Simulation summary

zinc-blende ZnS, Ge-on-Zn substitution, charge 0, atom: S with 3 Zn at 2.31 to 2.32 Å and 1 Ge at 2.57 Å, 2.6 Å from the defect
functional: r²SCAN ΔSCF
remark: such values missed their lab check, which had only other elements
change in sulfur 2p binding energy from its perfect-crystal value: -0.41 eV
initial-state contribution to the S 2p core-level shift relative to the perfect crystal: -0.15 eV
screening contribution to the S 2p binding-energy shift with respect to the pristine crystal: -0.26 eV